First-principles data

compound & space group & method & result \\
\hline
Ni₃Si₇P₁₀ & Pmm2 & DFT (r2SCAN) & magnetic moment per atom 0.00 μB/atom \\
BaRh6P4 & P-6m2 & time-dependent LDA & energy loss at the strongest EEL peak by time-dependent density functional theory 25.9 eV \\